Computed values

Compound & Space group & Method & Result \\
\hline
orthorhombic YMnO$_{3}$ & Pnma & r2SCAN meta-GGA & E(lowest collinear) − E(spin spiral) 0.0 meV per magnetic atom; spin rotation per unit length along the spiral propagation direction 0 ° per nm; angle away from parallel or antiparallel alignment for the spiral's nearest rotating spins 0.00 °; fractional lowering of the spin-twist energy by competing exchange 90 % \\
Gd3Cu3Sb4 & I-43d & r2SCAN meta-GGA & E(lowest collinear) − E(spin spiral) 0.5 meV per magnetic atom \\
MnAs$_{2}$O$_{6}$ & P-31m & r2SCAN meta-GGA & E(lowest collinear) − E(spin spiral) 0.2 meV per magnetic atom \\
NiMnIn$_{2}$O$_{6}$ & P2$_{1}$/c & r2SCAN+U & E(lowest collinear) − E(spin spiral) 0.0 meV per magnetic atom; spin rotation per unit length along the spiral propagation direction 0 ° per nm; angle away from parallel or antiparallel alignment for the spiral's nearest rotating spins 0.00 °; fractional lowering of the spin-twist energy by competing exchange 35 % \\